CrCo2Ge [P4/mmm] ((110)-plane biaxial strain: +1.6%) was studied in PBEsol+SOC, where its average DOS within approximately ±0.2 eV of the Fermi level equals 0.540 states/eV per atom, its maximum spin magnetic moment on a single atom equals 2.074 μB and its maximum on-site orbital magnetic moment (absolute value) equals 0.021 μB.
CaV2O6 (calcium metavanadate) [C2/m] (uniaxial [010] strain of -1.5%, laterally clamped) was studied in PBEsol (remark: doubtful), where its mh* (harmonic average over directions) equals 3.905 m₀.
Ca2Ta2O7 (calcium pyrotantalate) [Fd-3m] ((001)-plane biaxial strain: -2%) was studied in PBEsol, where its mh* (harmonic average over directions) equals 1.536 m₀, its energy difference ΔE with respect to the unstrained lattice equals 10.59 meV per atom and its half-trace of the in-plane stress tensor (compression negative) equals -6.439 GPa.
Sr2Fe2BiPN [Cm] was studied in HSE06, where its total magnetic moment per atom equals 0.0 Bohr magnetons per atom.
Within LDA, β-trilithium phosphate [Pmn2_1] (-2% axial strain in the [100] direction) is found to have an energy difference ΔE with respect to the unstrained lattice of 1.236 meV per atom and a σ (uniaxial, tension positive) of -2.189 GPa.
Within HSE06+D3, CSe2 [P42/mnm] is found to have a theoretical minimum direct energy gap of 3.266 eV.
TiS2 (titanium(IV) sulfide) [P4_2/mnm] was studied in PBEsol+DMFT, where its largest screened d-shell local moment in the paramagnetic phase equals 0.000 μB and its maximum equal-time d-shell moment equals 1.462 μB.
C6H8As2 [P2_1/c] (pressure: 2 GPa) was studied in HISS+SOC, where its theoretical electronic band gap equals 1.9 eV.